Calculated properties

When Rh (-1.2% [111] uniaxial strain) is calculated with PET-MAD-S 1.6 (machine-learned potential), the total energy per atom referenced to zero strain is 2.779 meV/atom and the tension-positive uniaxial stress is -5.394 GPa.
When UAsTe [P4/nmm] is calculated with PBEsol, the transverse sound velocity v<sub>t</sub> of the polycrystalline aggregate is 1.959 km s⁻¹ and the Debye temperature from elastic constants is 226.1 K.
When InWN3 [Pmc21] (on the lattice of YWN3) is calculated with PBEsol, the onset energy of strong light absorption (abs. coeff. 10/μm) is 1.768 eV, the optical reflectivity at a wavelength of 589 nm is 43.15 %, the refractive index n (λ = 589 nm) is 4.246, the imaginary part of the refractive index at 589 nm is 1.535, the refractive index n (λ = 193 nm) is 2.268 and the imaginary part of the refractive index at 193 nm is 1.947.
We ran PET-OMat-S (machine-learned potential) on Pt<sub>7</sub>Co [I4/mmm] and found that its mean atomic volume is 15 Å³/atom.
When Ti<sub>2</sub>Sr<sub>2</sub>Sb<sub>2</sub>OF<sub>2</sub> [I4/mmm] (+1.5% biaxial strain parallel to (001)) is calculated with PBEsol (remark: without LO-TO splitting), the maximum zone-center phonon frequency (no LO-TO splitting) is 442 cm^-1.
We ran SevenNet-0 (machine-learned potential) on AlPd<sub>2</sub>Y<sub>3</sub> [P4/mmm] and found that its G<sub>Hill</sub> is 18.28 GPa, its VRH-averaged elastic modulus E is 50.81 GPa, its C<sub>11</sub> is 96.99 GPa, its C<sub>12</sub> is 68.87 GPa, its C<sub>13</sub> is 65.83 GPa and its C<sub>33</sub> is 95.57 GPa.
We ran LDA on Pb4SnSTe4 [I4/mmm] (-2.4% uniaxial strain along [001], other dimensions held) and found that its calculated min. direct gap is 0.164 eV.
When SnHgF<sub>6</sub> [R-3] (in the unit cell of HgVF<sub>6</sub>) is calculated with r2SCAN, the calculated E<sub>gap</sub> is 3.1 eV.
We ran PBEsol on Zn<sub>6</sub>IrSrBa [P3m1] and found that its DOS near E<sub>F</sub> (about ±0.2 eV) is 0.480 states/eV per atom.
We ran DD-RSH-CAM on O3-ScNaO<sub>2</sub> [R-3m] (+2.25% shear deformation between [0001] and [1-100]) and found that its calculated E<sub>gap</sub> is 7.6 eV.
We ran SevenNet-l3i5 (machine-learned potential) on HgGaSbS [R3m] and found that its compression modulus is 35 GPa.
We ran SG4 on Zn<sub>2</sub>LaSrSi<sub>2</sub> [P-3m1] (+1.5% biaxial strain parallel to (0001)) and found that its DOS near E<sub>F</sub> (about ±0.2 eV) is 0.428 states/eV per atom, its total energy per atom referenced to zero strain is 4.451 meV/atom and its ⟨σ<sub>∥</sub>⟩ (tension positive) is 2.190 GPa.
When C<sub>4</sub>H<sub>10</sub>F<sub>4</sub>SnS<sub>2</sub> [P2<sub>1</sub>/c] is calculated with GW (G0W0 from r2SCAN), the calculated min. direct gap is 7.393 eV.
We ran HSE06 on MnMg<sub>3</sub>O<sub>4</sub> [Cmmm] (remark: not the ground state) and found that its net magnetization is 0.6 Bohr magnetons per atom.
When Be<sub>2</sub>CaNa<sub>2</sub>F<sub>8</sub> [R-3m] is calculated with PBEsol (remark: doubtful), the hole effective mass m<sub>h</sub>* harmonically averaged over directions is 3.768 mₑ.
We ran LDA on ZrNi2As2 [I4/mmm] and found that its mean atomic volume is 14 Å³/atom.